First-principles data

Compound  System  Functional  Remark  Atomic spin population (Voronoi partitioning) [electrons]
diamond cubic Si  Hf_{i} defect, charge +2, spin 1, about C3v symmetry, nucleus: Si with 4 Si at 2.35 to 2.36 Å, 4.53 Å from the atom with the most spin, mean of 6 alike  DD-PBE0 on HSE06 geometries  the ground state is unsure  0.010